Computed values

| Crystal | System | Functional | Remark | Result |
|---|---|---|---|---|
| a-Si0.67Ta0.26Sc0.07O2.1 | - | DFT (r2SCAN) | a learned potential made the glass | calculated E_g including tail states 3.931 eV |
| an amorphous solid of 70.0% TeO2, 20.0% WO3, 10.0% La2O3 by moles | - | r²SCAN+rVV10 | a learned potential made the glass | harmonic vibrational heat capacity per unit mass at 100 K 0.174 J/(g K); harmonic vibrational heat capacity per unit mass at 150 K 0.238 J/(g K); harmonic vibrational heat capacity per unit mass at 200 K 0.285 J/(g K); harmonic vibrational heat capacity per unit mass at 250 K 0.319 J/(g K); harmonic vibrational heat capacity per unit mass at 300 K 0.345 J/(g K); harmonic vibrational heat capacity per unit mass at 400 K 0.379 J/(g K) |
| a-Hf0.68Y0.32O1.84 | - | r²SCAN with HSE06's shift | a learned potential made the glass | calculated band gap energy by the Tauc method 5.432 eV; RI at 633 nm 2.055 |
| a-Si0.5Na0.35K0.15O1.25 | - | r²SCAN+rVV10 | a learned potential made the glass; the cells have voids | minimum thermal conductivity κ_min at 300 K from the Cahill model 0.85 W/mK; Cahill-Pohl minimum thermal conductivity at high temperature 0.93 W/mK; longitudinal sound velocity v_l 4.70 km s⁻¹; v_T 2.74 km s⁻¹ |
| amorphous aluminum lanthanum oxynitride (La/(Al+La) = 0.42, N/(N+O) = 0.47) | - | r²SCAN+rVV10 | a learned potential made the glass; this method failed its lab check; its conductivities tend to be low | κ_AF at 600 K 0.928 W/mK |
| amorphous Si42Al40Zr18 oxide | - | r²SCAN+rVV10 | a learned potential made the glass; this method failed its lab check; its conductivities tend to be low | κ_AF at 100 K 0.416 W/mK; κ_AF at 150 K 0.594 W/mK; κ_AF at 200 K 0.722 W/mK; κ_AF at 250 K 0.816 W/mK; κ_AF at 400 K 0.979 W/mK; κ_AF at 500 K 1.03 W/mK |
| amorphous Zr42Al23Hf18Si17 oxide | - | r²SCAN+rVV10 | a learned potential made the glass; this method failed its lab check; its conductivities tend to be low | Allen–Feldman thermal conductivity κ_AF at 300 K 0.913 W/mK; thermal diffusivity coefficient at 300 K 0.378 mm²/s |
| a-O-Hf-Si-N (18.2 at.% Hf, 18.2 at.% Si and 18.2 at.% N, balance O) | titanium at the hafnium position | hybrid DFT (HSE06) | this method failed its lab check in oxides; a learned potential made the glass | site-to-site standard deviation of the ε(+1/0) transition level relative to the valence band maximum 0.13 eV; site-to-site standard deviation of the ε(0/-1) transition level relative to the valence band maximum 0.32 eV; site-to-site standard deviation of the ε(-1/-2) transition level relative to the valence band maximum 0.27 eV |
| amorphous hafnium strontium scandium oxynitride (Sr/(Hf+Sr+Sc) = 0.22, Sc/(Hf+Sr+Sc) = 0.14, N/(N+O) = 0.18) | - | r²SCAN+rVV10 | a learned potential made the glass | minimum thermal conductivity κ_min at 300 K from the Cahill model 0.82 W/mK; Cahill-Pohl minimum thermal conductivity at high temperature 0.89 W/mK; longitudinal sound velocity v_l 4.57 km s⁻¹; v_T 2.38 km s⁻¹ |
| melt-quenched amorphous La14.2Hf8.3Nb6.2Ti5.9O65.3 | - | r²SCAN with HSE06's shift | a learned potential made the glass | calculated band gap energy by the Tauc method 4.512 eV; RI at 633 nm 2.128 |
| a-B-C (40 at.% C, balance B, ρ = 1.830 g/cm³) | - | r²SCAN+rVV10 | a learned potential made the glass; this method failed its lab check; its conductivities tend to be low | κ_AF at 100 K 0.382 W/mK; κ_AF at 150 K 0.666 W/mK; κ_AF at 200 K 0.927 W/mK; κ_AF at 250 K 1.14 W/mK; κ_AF at 400 K 1.56 W/mK; κ_AF at 500 K 1.70 W/mK |
| amorphous Si71Sr19La10 oxide | - | r²SCAN+rVV10 | a learned potential made the glass; this method failed its lab check; its conductivities tend to be low | Allen–Feldman thermal conductivity κ_AF at 300 K 0.652 W/mK; thermal diffusivity coefficient at 300 K 0.350 mm²/s |
| a-Te0.77S0.17Ge0.06 | - | r²SCAN+rVV10 | a learned potential made the glass; the alloy has partly unmixed; this method failed its lab check; its conductivities tend to be low | κ_AF at 600 K 0.139 W/mK |
| amorphous Zr32Si17Te51 oxide | - | r²SCAN+rVV10 | a learned potential made the glass; this method failed its lab check; its conductivities tend to be low | Allen–Feldman thermal conductivity κ_AF at 300 K 0.593 W/mK; thermal diffusivity coefficient at 300 K 0.288 mm²/s |
| a-Si0.78Mg0.22O1.78 | - | r²SCAN+rVV10 | a learned potential made the glass | density 2.310 g cm⁻³; Young's modulus E 64.575 GPa; avg. CN of cations 4.102; average bond length 1.716 angstrom; energy of formation -2.941 eV per atom |
| amorphous silicon oxynitride (N/(N+O) = 0.75) | - | r²SCAN+rVV10 | a learned potential made the glass; this method failed its lab check; its conductivities tend to be low | Allen–Feldman thermal conductivity κ_AF at 300 K 1.30 W/mK; thermal diffusivity coefficient at 300 K 0.648 mm²/s |